Task: estimate the r²SCAN+rVV10 shifted to the HSE06 gap result for ScIBr2 (C2/m).
Answer: refractive index at 589 nm at 22° to the c axis 2.09, refractive index n at 38° from [100] (λ = 589 nm) 2.18 and refractive index nb at 589 nm 2.23

Q: What does r²SCAN give for CuGe6Ho2 (#38)?
A: The average Bader charge of Ho is 1.55 e, the average Bader charge of Cu is -0.40 e and the average Bader charge of Ge is -0.45 e.